{"formula": "hexagonal VSi2 (vanadium disilicide)", "sg": "P6222", "case": "S trapped at a vacancy of V, S coordination: 6 Si + 1 V", "xc": "r2SCAN", "ħω_min of the three S normal modes (frozen host) [meV]": 29, "S vibrational energy ħω (middle of three modes, frozen host lattice) [meV]": 35, "vibrational quantum hν of S in a rigid host (stiffest of three modes) [meV]": 47}